Calculated properties

formula & space group & system & functional & remark & electron affinity [eV] \\
\hline
Ga2SSeTe & Cm & (010) slab, 5.8 Å film & r²SCAN+D3(BJ)-ATM+SOC & - & 3.97 \\
Mo$_5$Se$_8$Te$_2$ & - & point defect V$_\text{Te}^{0}$ (site 2 of 2) in a sheet, periodic cell with 30 atoms & WC & doubtful & 4.45 \\